First-principles data

Si at the Σ13 (431)[-111] symmetric tilt grain boundary in bcc W, substituting for W, 3.91 solute atoms per nm²
functional: PBEsol + Landauer transport
remark: the same calculation in r2SCAN missed its lab check on pure metals' clean boundaries; the solute changed the boundary's structure; the functionals differ widely on the added resistance; may not be converged
solute contribution to the specific grain boundary resistance: 0.050 fΩ m²
area-specific resistance: 1.37 fΩ m²
mean electron reflectivity: 55.4 %
G/A (Landauer): 0.4046 ×10¹⁵ S/m²

Ta on the Sc site at the Σ5 (310)[001] symmetric tilt grain boundary of L1_2 Al<sub>3</sub>Sc, 0.95 at/nm² of solute
functional: LAK + Landauer transport
remark: the same calculation in r2SCAN missed its lab check on pure metals' clean boundaries; may not be converged
solute contribution to the specific grain boundary resistance: 0 fΩ m²
area-specific resistance: 1.81 fΩ m²
mean electron reflectivity: 51.1 %
G/A (Landauer): 0.2826 ×10¹⁵ S/m²

Mg solute at the fcc Al Σ3 (111)[1-10] STGB (coherent twin), Al-site substitution, solute areal density 1.21 nm⁻²
functional: LAK + Landauer transport
remark: the same calculation in r2SCAN missed its lab check on pure metals' clean boundaries; the solute hardly binds there; the solute's site lies off the boundary plane; may not be converged
solute contribution to the specific grain boundary resistance: 0.007 fΩ m²
area-specific resistance: 0.142 fΩ m²
mean electron reflectivity: 16.3 %
G/A (Landauer): 1.148 ×10¹⁵ S/m²

Si substituting for Al at the Σ5 (210)[001] symmetric tilt grain boundary in CsCl-type NiAl, 2.73 solute atoms per nm²
functional: LAK + Landauer transport
remark: the same calculation in r2SCAN missed its lab check on pure metals' clean boundaries; may not be converged
solute contribution to the specific grain boundary resistance: 0.061 fΩ m²
area-specific resistance: 0.912 fΩ m²
mean electron reflectivity: 48.1 %
G/A (Landauer): 0.5271 ×10¹⁵ S/m²